Calculated properties

vanadium and nitrogen co-doped monoclinic ZrO2 (P21/c) with cation-site and anion-site dopant fractions of 6.25% and 3.12% respectively, fully relaxed, single Zr30V2O62N2 SQS | r²SCAN+rVV10 | average Z*_Born(V): 4.51 e | average Z*_Born(Zr): 5.35 e | average Z*_Born(O): -2.66 e | average Z*_Born(N): -2.14 e